DFT results

crystal  space group  system  theory  remark  Voronoi spin population of the atom [electrons]
beta-silicon carbide  -  chromium substituting for silicon, 3C polytype, charge 0, spin 1, about Td symmetry, nucleus: Si with 4 C at 1.88 to 1.89 Å, 3.09 Å from the atom with the most spin, mean of 12 alike  DD-PBE0 on HSE06 geometries  -  0.009
cubic yttria  Ia-3, No. 206  calcium substituting for yttrium, charge 0, spin 1/2, on the Y site with 6 O at a mean 2.28 Å, about C1 symmetry, nucleus: Y with 6 O at 2.22 to 2.31 Å, 2.3 Å from the atom with the most spin  PBEsol on HSE06 geometries  a lower, rearranged state exists  -0.008